Crystal & Space group & System & Method & Remark & Result & experiment \\
\hline
PdGeS$_{2}$Se & C2/m, #12 & -0.75% biaxial strain in the (010) plane & HSE06 & - & calculated min. direct gap 2.224 eV & - \\
Rb$_{2}$TiWN$_{4}$ & I$\bar{4}$, #82 & - & PBEsol0+SOC & - & calculated min. direct gap 3.549 eV & - \\
Li$_{2}$LaYS$_{4}$ & I$\bar{4}$m2, #119 & on the lattice of Li2YLuS4 & PBEsol & - & calculated min. direct gap 1.772 eV & - \\
CsCaI$_{3}$ & Cmcm, #63 & - & evGW@r2SCAN & - & calculated min. direct gap 6.901 eV & - \\
SrCa$_{2}$MoN$_{4}$ & Pmn2$_{1}$, #31 & - & DD-r2SCANH & - & calculated min. direct gap 4.304 eV & - \\
Ag2CdBr2I2 & P1 & - & r2SCAN-L & - & calculated min. direct gap 2.023 eV & - \\
LiAgAl$_{2}$Se$_{4}$ & I$\bar{4}$2m, #121 & - & BLYP & - & calculated min. direct gap 1.442 eV & - \\
YLuCd$_{2}$P$_{2}$O$_{2}$ & P2/m, #10 & on the lattice of YLuZn2P2O2 & HSE06 & - & calculated min. direct gap 1.484 eV; median of the optical transition energies 5.592 eV & - \\
Lu$_{2}$ScAlO$_{6}$ & C2/m, #12 & - & HSE06 & - & calculated min. direct gap 5.556 eV; harmonic mean of the directional hole effective masses 1.174 m₀ & - \\
PF$_{3}$ & P6$_{3}$, #173 & at 1 GPa & HSE06+D3(BJ) & - & calculated min. direct gap 7.522 eV & - \\
C$_{12}$H$_{24}$N$_{2}$S$_{2}$ & P$\bar{1}$, #2 & - & rVV10 & - & calculated min. direct gap 1.927 eV & - \\
SnS2 & Fd-3m & +2.4% shear strain between [001] and [110] & HSE06 & - & calculated min. direct gap 2.202 eV; harmonic mean of the directional hole effective masses 0.813 m₀; strain energy 1.585 meV per atom; shear stress 0.910 GPa & unstrained SnS2 (CdI2 type (C6), P-3m1): smallest direct gap = 2.88 eV (direct transition, optical absorption) \\
beta-CuAlO$_{2}$ & - & - & TM & - & calculated min. direct gap 0.195 eV & - \\
SiC$_{2}$N$_{4}$ & Pn$\bar{3}$m, #224 & - & evGW@r2SCAN & doubtful: the step to a band edge, which was taken from another method's bands, may not hold here & calculated min. direct gap 7.013 eV & - \\
CaPS$_{3}$ & R$\bar{3}$, #148 & +4.5% uniaxial strain along [1-100] & MS0 & - & calculated min. direct gap 3.468 eV & - \\
MgB$_{4}$ & Pnma, #62 & +2.4% biaxial strain in the (001) plane & PBEsol+D3(BJ) & - & calculated min. direct gap 0.530 eV & - \\
Ti$_{2}$PtNiSi$_{2}$ & R3m, #160 & - & HSE12s & - & calculated min. direct gap 1.629 eV; median of the optical transition energies 3.303 eV & - \\
HfSiO$_{4}$ & F$\bar{4}$3m, #216 & - & HSE06 & - & calculated min. direct gap 6.301 eV & - \\
C$_{6}$H$_{8}$B$_{2}$O$_{4}$ & P$\bar{1}$, #2 & -1.2% biaxial strain in the (010) plane & HSE06+D3 & - & calculated min. direct gap 4.453 eV; strain energy 0.400 meV per atom; half-trace of the in-plane stress tensor (compression negative) -0.430 GPa & - \\
SrCu$_{2}$GeS$_{4}$ & P3$_{2}$21, #154 & +1.5% uniaxial strain along [11-20] & HSE06 & - & calculated min. direct gap 2.536 eV & - \\
HfPtS3Te & P3m1 & - & HSEsol & - & calculated min. direct gap 1.542 eV & - \\
SrCu$_{2}$TiS$_{4}$ & I222, #23 & at 3 GPa & GW (G0W0@r2SCAN) & doubtful & calculated min. direct gap 0.910 eV & - \\
CdPbO$_{3}$ & R$\bar{3}$, #148 & - & GW (G0W0@r2SCAN) & doubtful & calculated min. direct gap 0.759 eV & - \\
LaYAl$_{2}$O$_{6}$ & R32, #155 & - & r2SCAN0 & - & calculated min. direct gap 7.491 eV & - \\
NaCuBi2O2Se2 & P-4m2 & - & sX-LDA & - & calculated min. direct gap 1.539 eV & - \\
SnGeSSe & Pm, #6 & +0.75% shear strain between [100] and [001] & GW (G0W0@r2SCAN) & - & calculated min. direct gap 1.044 eV & - \\
CS14 & R-3m & at 1 GPa & DD-RSH-CAM & - & calculated min. direct gap 4.425 eV & - \\
NaBaAgTiS$_{4}$ & I$\bar{4}$, #82 & - & SCAN+rVV10 & - & calculated min. direct gap 1.221 eV & - \\
WCl3Br & C2/m & at 2 GPa & HSE06+D3 & - & calculated min. direct gap 1.296 eV & - \\
Lu4Sn3PbO14 & R-3m & - & HSE06 & - & calculated min. direct gap 3.593 eV & - \\
PdNb2O6 & C2/m & on the lattice of CuNb2O6 & PBE0 & doubtful: a missing or small moment may come from starting with too little spin, or none & calculated min. direct gap 2.805 eV & - \\
In$_{4}$GaP$_{3}$As$_{2}$ & Imm2, #44 & - & r2SCAN50 & - & calculated min. direct gap 3.074 eV; median of the optical transition energies 6.888 eV & - \\